diamond cubic Si (Fd-3m), defect pair of a nitrogen interstitial and a bismuth substitutional, charge +1, spin 1/2, about Cs symmetry, nucleus: Si with 4 Si at 2.34 to 2.36 Å, 5.73 Å from the atom with the most spin, mean of 2 alike
functional: DFT-HSE06
remark: sensitive to the k-mesh
spin-up minus spin-down electron count in the atom's Voronoi cell: 0.010 electrons
s-projected spin magnetization within the atom's PAW sphere: 0.001 electrons
integrated p spin density inside the atomic PAW sphere: 0.003 electrons

HfO2 (Pca21), defect pair of substitutional tantalum on the hafnium site and substitutional strontium on the hafnium site, charge -2, spin 1/2, about C1 symmetry, nucleus: Ta with 7 O at 1.90 to 2.30 Å, part of the defect and with the most spin
functional: DFT-HSE06
remark: the electron may be partly the host's own
spin-up minus spin-down electron count in the atom's Voronoi cell: 0.713 electrons
s-projected spin magnetization within the atom's PAW sphere: 0.087 electrons
integrated p spin density inside the atomic PAW sphere: 0.001 electrons
integrated d spin density inside the atomic PAW sphere: 0.704 electrons
f-electron spin density integrated over the atomic PAW sphere: 0.001 electrons

4H-SiC (P63mc), defect pair of a carbon monovacancy and substitutional scandium on the silicon site, 4H polytype, charge 0, spin 1/2, on the hexagonal site of C and the quasi-cubic site of Si, about Cs symmetry, nucleus: Si with 3 C at 1.86 to 1.88 Å, with the most spin
functional: DD-PBE0 on HSE06 geometries
spin-up minus spin-down electron count in the atom's Voronoi cell: 0.314 electrons

HfZrO4 (Pc), defect pair of substitutional tungsten on the hafnium site and substitutional magnesium on the hafnium site, polar orthorhombic phase, Hf and Zr in alternate (001) planes, charge -1, spin 1/2, about C1 symmetry, nucleus: W with 7 O at 1.92 to 2.27 Å, part of the defect and with the most spin
functional: r2SCAN on HSE06 geometries
spin-up minus spin-down electron count in the atom's Voronoi cell: 0.731 electrons

A-type La2O3, substitutional cobalt on the lanthanum site, charge +2, spin 3, about Cs symmetry, nucleus: La with 7 O at 2.32 to 2.77 Å, 3.38 Å from the atom with the most spin, mean of 2 alike
functional: r2SCAN on HSE06 geometries
remark: a lower, rearranged state exists
spin-up minus spin-down electron count in the atom's Voronoi cell: 0.001 electrons

m-ZrO2, defect pair of substitutional magnesium on the zirconium site and substitutional carbon on the oxygen site, charge -1, spin 1/2, on the O site with 3 Zr at a mean 2.09 Å, about C1 symmetry, nucleus: Zr with 6 O at 2.05 to 2.29 Å and 1 C at 2.61 Å, 2.61 Å from the atom with the most spin
functional: DFT-HSE06
remark: this charge is never the stable one
spin-up minus spin-down electron count in the atom's Voronoi cell: 0.095 electrons
s-projected spin magnetization within the atom's PAW sphere: 0.014 electrons
integrated p spin density inside the atomic PAW sphere: 0.005 electrons
integrated d spin density inside the atomic PAW sphere: 0.051 electrons
f-electron spin density integrated over the atomic PAW sphere: 0.001 electrons

alpha-Al2O3, defect pair of substitutional chlorine on the oxygen site and substitutional carbon on the oxygen site, charge 0, spin 1/2, about C1 symmetry, nucleus: Al with 5 O at 1.78 to 2.03 Å and 1 Cl at 2.28 Å, 4.86 Å from the atom with the most spin
functional: r2SCAN on HSE06 geometries
spin-up minus spin-down electron count in the atom's Voronoi cell: 0.015 electrons

cubic GaAs, defect pair of an arsenic monovacancy and substitutional carbon on the arsenic site, charge +1, spin 1/2, about Cs symmetry, nucleus: Ga with 1 C at 1.98 Å and 2 As at 2.46 Å, 4.74 Å from the atom with the most spin
functional: DFT-HSE06
remark: this charge is never the stable one
spin-up minus spin-down electron count in the atom's Voronoi cell: 0.035 electrons
s-projected spin magnetization within the atom's PAW sphere: 0.002 electrons
integrated p spin density inside the atomic PAW sphere: 0.009 electrons